Calculations on the H_i^{0} defect in HfZr3N2 (Cmmm) (24-atom cell, μi = μi(pure element)) with r2SCAN+SOC yield a formation energy E_f of -0.60 eV.